Computed values

Crystal  Symmetry  Case  Method  Remark  Result
Ni13V2  P-1, No. 2  -  MEAM (force field)  -  lowest zone-centre optic mode frequency (negative when imaginary) 127.3 1/cm
Zn4La3Mg(10-10)  R-3m, No. 166  5.8 Å film  DFT (PBEsol)  -  work function Φ 3.35 eV
Tl3AlAu4Ti4  P-43m, No. 215  -  HISS  -  theoretical band-gap energy 0.74 eV
HgAg2SiOTeSe2  Cm, No. 8  -  SevenNet-0 (machine-learned potential)  -  formation energy -0.45 eV/atom
ordered Mg0.5Cd0.5S(010)  Pna2_1, No. 33  12.2 Å film  EV93  -  ionization potential (IP) 6.09 eV
CoFe5Mn2  P-6m2, No. 187  -  DFT (r2SCAN)  doubtful  maximum atom-resolved spin moment 3.582 μB
Cu4ScY5(110)  P4/mmm, No. 123  9.7 Å film  HISS  -  work function Φ 3.12 eV
orthorhombic InS  Pnnm  Re substituting for In, 1 in 16  DFT (r2SCAN)  doubtful: it includes the strain energy of another functional's geometry  substitution energy E_sub 3.23 eV
RbCsHOCl(010)  Cm, No. 8  6.5 Å film  DFT (PBEsol)  -  electron affinity 1.76 eV
SnMnCuSe4  Imma, No. 74  -  PBEsol+DMFT  -  largest screened d-shell local moment in the paramagnetic phase 3.587 μB; max. d-shell μ_inst 3.766 μB
InGa5Se5S  Cm  sheet, 2 layers  DFT (LDA)  doubtful  ionization potential (IP) 5.49 eV
Ni2SmGe2  I4/mmm, No. 139  -  HSE12  -  theoretical band-gap energy 0.00 eV